DFT results

r2SCAN+rVV10 gives ZnBi2F12(001) in P-1, no. 2 (top layer F, then F and F) a cleavage energy per unit area of 21.3 meV/Å² and a mean tensile surface stress (τ_11 + τ_22)/2 of 0.1 N/m.

r2SCAN+rVV10 predicts that PrTe2Se(010) in Cmcm, no. 63 (top layer 2 Te, then Pr) has a cleavage energy per unit area of 23.6 meV/Å² and a mean tensile surface stress (τ_11 + τ_22)/2 of 0.0 N/m.

r2SCAN+rVV10 predicts that SnPt2Se6(20-1) in C2/m, no. 12 (top layer Se, then 2 Se) has a cleavage energy per unit area of 22.3 meV/Å² and a mean tensile surface stress (τ_11 + τ_22)/2 of 0.2 N/m.

r2SCAN+rVV10 predicts that ordered W0.5Mo0.5S2(010) in Cmm2, no. 35 (top layer 2 S, then WMo) has a cleavage energy per unit area of 22.4 meV/Å² and a mean tensile surface stress (τ_11 + τ_22)/2 of 0.0 N/m.

r2SCAN+rVV10 predicts that SnSbSe3(001) in P21/m, no. 11 (top layer 2 Se, then Sb) has a cleavage energy per unit area of 21.3 meV/Å² and a mean tensile surface stress (τ_11 + τ_22)/2 of 0.1 N/m.

r2SCAN+rVV10 predicts that WSeS(0001) in P-3m1, no. 164 (top layer S, then W, S and Se) has a cleavage energy per unit area of 23.9 meV/Å² and a mean tensile surface stress (τ_11 + τ_22)/2 of 0.0 N/m.

r2SCAN+rVV10 gives the (001) surface of β′-As2Te3 in P21/m (ending in 8 Te over As) a cleavage energy per unit area of 21.8 meV/Å² and a mean tensile surface stress (τ_11 + τ_22)/2 of 0.2 N/m.

r2SCAN+rVV10 predicts that BaSbSe2F(001) in P-1, no. 2 (top layer Se, then Sb2Se) has a cleavage energy per unit area of 21.2 meV/Å² and a mean tensile surface stress (τ_11 + τ_22)/2 of 0.2 N/m.

r2SCAN+rVV10 predicts that Bi2GeS4(0001) in R-3m, no. 166 (top layer S, then Bi) has a cleavage energy per unit area of 17.8 meV/Å² and a mean tensile surface stress (τ_11 + τ_22)/2 of 0.1 N/m.

r2SCAN+rVV10 predicts that KOH·4H2O(100) in P21/c, no. 14 (top layer H, then OH2) has a cleavage energy per unit area of 39.2 meV/Å², a depth of empty surface states below the conduction band minimum of 0.50 eV and a mean tensile surface stress (τ_11 + τ_22)/2 of 0.4 N/m.

r2SCAN+rVV10 gives Sb2Se3(010) in P21/c, no. 14 (top layer Se, then Se and 2 Sb) a cleavage energy per unit area of 25.3 meV/Å² and a mean tensile surface stress (τ_11 + τ_22)/2 of 0.0 N/m.

r2SCAN+rVV10 predicts that SnTe2S6(20-1) in C2/m, no. 12 (top layer 2 S, then S) has a cleavage energy per unit area of 18.5 meV/Å² and a mean tensile surface stress (τ_11 + τ_22)/2 of 0.2 N/m.

r2SCAN+rVV10 gives Ge2O7S(010) in Pmn21, no. 31 (top layer O (out of 3 O), then S, 2 O (out of 3 O) and O) a cleavage energy per unit area of 14.0 meV/Å², an offset of occupied surface levels above the VB edge of 0.26 eV and a mean tensile surface stress (τ_11 + τ_22)/2 of 0.2 N/m.

r2SCAN+rVV10 predicts that the (100) surface of InTeCl in P21/c (ending in TeCl over In) has a cleavage energy per unit area of 22.7 meV/Å² and a mean tensile surface stress (τ_11 + τ_22)/2 of 0.1 N/m.

r2SCAN+rVV10 predicts that PtTe(0001) in R-3m, no. 166 (top layer Te, then Pt) has a cleavage energy per unit area of 39.9 meV/Å² and a mean tensile surface stress (τ_11 + τ_22)/2 of 0.6 N/m.

r2SCAN+rVV10 gives KSnC2O4F(100) in P21/c, no. 14 (top layer Sn, then O) a cleavage energy per unit area of 21.2 meV/Å² and a mean tensile surface stress (τ_11 + τ_22)/2 of -0.1 N/m.

r2SCAN+rVV10 predicts that the (100) surface of Tl2CO3 in C2/m (ending in Tl over Tl and CO3) has a cleavage energy per unit area of 24.4 meV/Å² and a mean tensile surface stress (τ_11 + τ_22)/2 of 0.2 N/m.

r2SCAN+rVV10 predicts that BiN2F3(001) in P21/m, no. 11 (top layer N, then N and 2 F) has a cleavage energy per unit area of 15.6 meV/Å² and a mean tensile surface stress (τ_11 + τ_22)/2 of 0.0 N/m.

r2SCAN+rVV10 gives Sn3Se4(0001) in R-3m, no. 166 (top layer Se, then Sn) a cleavage energy per unit area of 20.6 meV/Å² and a mean tensile surface stress (τ_11 + τ_22)/2 of 0.3 N/m.

r2SCAN+rVV10 gives HfS2(0001) in R-3m, no. 166 (top layer S, then Hf, S and S) a cleavage energy per unit area of 19.4 meV/Å² and a mean tensile surface stress (τ_11 + τ_22)/2 of -0.1 N/m.

r2SCAN+rVV10 predicts that YPSe3S(001) in P-1, no. 2 (top layer Se, then SeS) has a cleavage energy per unit area of 16.5 meV/Å² and a mean tensile surface stress (τ_11 + τ_22)/2 of 0.1 N/m.

r2SCAN+rVV10 predicts that C16H12MnN2O4(010) in P-1, no. 2 (top layer a half layer of H, then a half layer of H and C) has a cleavage energy per unit area of 16.3 meV/Å² and a mean tensile surface stress (τ_11 + τ_22)/2 of 0.2 N/m.

r2SCAN predicts that the (0001) surface of InNbO3 in R-3 (ending in In over 3 O) has a cleavage energy per unit area of 5.2 meV/Å² and a mean tensile surface stress (τ_11 + τ_22)/2 of 0.0 N/m.

r2SCAN+rVV10 gives CrMn2Se6(20-1) in C2/m, no. 12 (top layer 3 Se, then Mn2Cr) a cleavage energy per unit area of 22.5 meV/Å² and a mean tensile surface stress (τ_11 + τ_22)/2 of 0.5 N/m.